Formula  Space group  Case  Theory  Remark  Result
ordered Cs0.5Rb0.5NaS  #99  -  DFT-HSE06  -  theoretical smallest valence-to-conduction band gap at the same k-point 3.440 eV
AlGa3As3N  #160  -  DFT (LDA)  doubtful: it includes the strain energy of another functional's geometry  ΔEf -0.27 eV per atom
CoHfP  #187  -  DFT-PBEsol  -  bulk modulus K 202 GPa
Al2Ga3N4P  #8  -  PET-OMat-S (machine-learned potential)  -  minimum optical phonon frequency ω_min at the Γ point (imaginary modes negative) 99.99 cm^-1
GaPdLi2  #216  -  DFT-HSE06  -  electronic density of states near the Fermi level (within about 0.2 eV) 0.306 states/eV per atom; Fermi-surface average of vF 10.33 10⁵ m/s
Ga5InPSb5  #156  in the InGa5PAs5 lattice  DFT-r2SCAN  -  average nearest-neighbor distance 2.438 Å; ⟨d⟩ from the Sb site to its 4 NNs 2.502 Å
Ta2VN3  P63/mmc  -  DFT-PBEsol  -  electronic density of states near the Fermi level (within about 0.4 eV) 0.373 states/eV per atom; VRH shear modulus G 216.8 GPa; Young's modulus (Voigt–Reuss–Hill average) 537.7 GPa; c11 543.7 GPa; c12 254.5 GPa; c13 178.2 GPa
Cu2CdPbS2Te2  Fmm2  at 2 GPa  r2SCAN+rVV10  -  V/N 25.1 Å³/atom
ordered Zr0.5Ti0.5Si  #26  -  SevenNet-l3i5 (machine-learned potential)  -  minimum optical phonon frequency ω_min at the Γ point (imaginary modes negative) 134.5 cm^-1
Sr2LaFe2RuO9  P-3m1  -  MACE-MPA-0 (machine-learned potential)  -  maximum phonon frequency at Γ (simulation cell) 670.9 cm^-1
ZnCo4V3  #166  in the Ti3Co4Zn lattice  PBEsol+DMFT  -  maximum PM-phase persistent d-shell moment 0.920 Bohr magnetons; largest instantaneous d-shell magnetic moment 2.001 Bohr magnetons; quasi-particle mass in units of the bare band mass 2.307
VBa2O4  #139  -  vdW-DF2  -  electronic density of states near the Fermi level (within about 0.2 eV) 0.485 states/eV per atom; spin polarization near the Fermi level 95.25 %; maximum local spin moment 0.904 Bohr magnetons
In3P2As  Pmn21  -  DFT-PBEsol  doubtful: the gap is so narrow that the bands may be crossed or inverted  theoretical energy gap 0.14 eV
HgPb3Se2Te2  #156  -  DFT-PBEsol  -  V/N 38.8 Å³/atom
GaCd2CuTe4  #82  -  DFT (LDA)  -  ΔEf -0.29 eV per atom
Mg2AgGaSe4  I-42m  +2.25% shear strain between [100] and [001]  DFT (LDA)  -  E(ε) − E(0) 1.048 meV per atom; tangential stress 0.585 GPa
L21 SnCo2Sc  -  at p = 10 GPa  HISS  doubtful  minimum optical phonon frequency ω_min at the Γ point (imaginary modes negative) 181.8 cm^-1
Sc2Se  #139  in the Sc2Te lattice  DFT (LDA)  -  electronic density of states near the Fermi level (within about 0.2 eV) 0.922 states/eV per atom
AlCuNiTi  #216  (001) biaxial strain, ε = -0.5%  HSE12s  -  minimum optical phonon frequency ω_min at the Γ point (imaginary modes negative) 133.4 cm^-1
Ta4SbC2As  #187  -  MACE-MPA-0 (machine-learned potential)  -  ΔEf -0.48 eV per atom
HfSc2N3  #71  -  BEEF-vdW  -  ΔEf -1.90 eV per atom
Cs2AlCl5  P4/mmm  -  DFT-PBEsol  -  ΔEf -1.89 eV per atom
Cr2Ti3  #166  -  BEEF-vdW  without LO-TO splitting  highest Γ-point phonon frequency 279 cm^-1
two-layer pseudowollastonite (CaSiO3)  #15  +2% biaxial strain in (001), no Poisson relaxation  GW (G₀W₀@r2SCAN)  -  theoretical smallest valence-to-conduction band gap at the same k-point 7.353 eV
HfTaWMo  Pmmm  -  PET-MAD-S 1.6 (machine-learned potential)  -  minimum optical phonon frequency ω_min at the Γ point (imaginary modes negative) 105.3 cm^-1
MnPt2Fe  #12  -  HISS  doubtful: the cell isn't fully relaxed  electronic density of states near the Fermi level (within about 0.4 eV) 0.225 states/eV per atom; spin polarization near the Fermi level -16.92 %; maximum local spin moment 4.436 Bohr magnetons
PdYAs  #216  -  DFT-HSE06  -  theoretical energy gap 0.82 eV
Be5MgS2Te4  #156  -  DFT-r2SCAN  -  V/N 21.4 Å³/atom
Au2Nb  #139  -  DFT-PBEsol  -  electronic density of states near the Fermi level (within about 0.2 eV) 0.732 states/eV per atom; Fermi-surface average of vF 3.434 10⁵ m/s; directionally averaged bare plasma frequency 3.936 eV; ħω_p,ab 3.982 eV; ωp ∥ c 3.843 eV; direction-averaged ρλ 12.88 10⁻¹⁶ Ω m²
NbWRu6Si4  I4/mmm  -0.5% uniaxial strain along [001]  DFT-r2SCAN  -  electronic density of states near the Fermi level (within about 0.4 eV) 0.455 states/eV per atom; E(ε) − E(0) 0.254 meV per atom; uniaxial tensile stress (negative in compression) -1.582 GPa
InCo2Ti  #225  -  OFR2  -  ΔEf -0.30 eV per atom
FeAs2  #58  at p = 4 GPa  PET-OMAD-S (machine-learned potential)  -  bulk modulus K 161 GPa